Simulation summary

HfO2 [Pca21], Si on Hf's site next to Zr on Hf's site, charge -1, spin 1/2, about C1 symmetry, nucleus: Si with 3 O at 1.68 to 1.71 Å, part of the defect and with the most spin by HSE06 (remark: the electron may be partly the host's own) → N↑ − N↓ in the atom's Voronoi cell 0.601 electrons, atomic s spin population ρ_s (PAW sphere) 0.188 electrons, p-projected spin magnetization within the atom's PAW sphere 0.169 electrons, integrated d spin density inside the atomic PAW sphere 0.007 electrons
4H-SiC [P63mc], Sc on Si's site next to a vacancy of C, 4H polytype, charge 0, spin 1/2, on the hexagonal site of C and the quasi-cubic site of Si, about Cs symmetry, nucleus: Si with 3 C at 1.85 to 1.90 Å, 3.23 Å from the atom with the most spin, mean of 2 alike by DD-PBE0 on HSE06 geometries → N↑ − N↓ in the atom's Voronoi cell 0.078 electrons